DFT results

Task: estimate the LDA+U result for trigonal GdYPd6In [No. 156].
Answer: magnetic moment per atom 0.8 μB per atom

Task: estimate the SevenNet-l3i5 (machine-learned potential) result for the (110) surface of Ti2MoNi [P4/mmm] (8.7 Å film).
Answer: γ_surf 1.7 J m-2

Q: What does DFT-PBEsol give for a (110)-oriented orthorhombic Zr2ZnIn surface [No. 47] (9.9 Å film)?
A: The E_vac − EF is 4.2 eV.

Q: What does DFT-PBEsol give for a (001)-oriented orthorhombic FeCoNi surface [No. 62] (14.9 Å film)?
A: The magnetic moment per atom is 1.6 μB per atom.

Task: estimate the SevenNet-0 (machine-learned potential) result for Ni substituting for Au (8-fold site) in CaAu5 [P6/mmm] (1 in 30).
Answer: energy of substitution 0.4 eV

Task: estimate the SOGGA11-X result for the Se_Te defect (site 1 of 2) in orthorhombic MgCdTe2 [No. 26] (12.5% Se).
Answer: calculated widest band gap in the vicinity of the Fermi level 3.795 eV and calculated energy gap between occupied and unoccupied states 3.795 eV

Task: estimate the DFT-PBEsol result for a (010)-oriented monoclinic Na2Cu2CrTe4 surface [No. 12] (7.9 Å film).
Answer: magnetic moment per atom 0.3 μB per atom

Task: estimate the DFT-HSE06 result for orthorhombic ZnMg3S4 [No. 42].
Answer: harmonic mean of the directional hole effective masses 0.611 m₀

Task: estimate the DFT-HSE06 result for a (101)-oriented tetragonal Hf4SiP surface [No. 124] (6.0 Å film).
Answer: E_vac − EF 3.3 eV

Task: estimate the LDA (VWN) result for Ga substituting for Pt (next to 3 Cu and 9 Pt) in Pt6Pd2Cu [P-6m2] (16.7% Ga).
Answer: average DOS within approximately ±0.4 eV of the Fermi level 1.108 states/eV per atom

Task: estimate the DFT-r2SCAN result for fluorite-type PtIn2.
Answer: lattice constant a 6.411 Å
Measurements on PtIn2 (Fm-3m) find a = 6.35 Å (C1 (fluorite or antifluorite type)).

Q: What does DFT-HSE06 give for rhombohedral ScZn2SbO6 [No. 146]?
A: The calculated widest band gap in the vicinity of the Fermi level is 4.520 eV and the calculated energy gap between occupied and unoccupied states is 4.520 eV.

Q: What does PBE0-1/3 give for the neutral V_O defect (site 4 of 4) in triclinic Mn2CuAs2O8 [No. 2] (26-atom cell) (remark: doubtful)?
A: The calculated widest band gap in the vicinity of the Fermi level is 4.633 eV.

Q: What does DFT-HSE06 give for the neutral V_Au defect (next to 2 Au, 8 Pd and 2 Sc) in monoclinic Sc2Pd5Au5 [No. 12] (36-atom cell)?
A: The average DOS within approximately ±0.4 eV of the Fermi level is 0.258 states/eV per atom.

Q: What does PET-OMat-S+D3(BJ) (machine-learned potential) give for triclinic Zn4SnGe3N8 [No. 1]?
A: The incompressibility is 158 GPa.

Q: What does DFT-HSE06 give for orthorhombic Cd2HgS2Se [No. 44]?
A: The lattice constant a is 4.235 Å, the unit-cell edge length b is 4.234 Å, the cell length c is 17.91 Å, the D_calc is 5.877 g cm⁻³, the average nearest-neighbor distance ⟨dNN⟩ is 2.575 Å and the shortest interatomic distance is 2.555 Å.